First-principles data

Within HSE06, HfZr3Se2Te6 [P2/m] (+2.4% biaxial strain in the (010) plane) is found to have a density of states N(E) averaged over approximately EF ± 0.4 eV of 0.117 states/eV per atom.

Na2SnF6 (sodium hexafluorostannate) [P-31m] was studied in mTASK, where its theoretical lowest direct bandgap equals 8.729 eV.

Within GGA-PBEsol, RbGeCl3 [Pmn21] (remark: without LO-TO splitting) is found to have a top zone-centre optical mode of 290 cm-1.

Within r²SCAN, V3ZrO6 [R-3] is found to have a formation enthalpy of -2.84 eV atom⁻¹.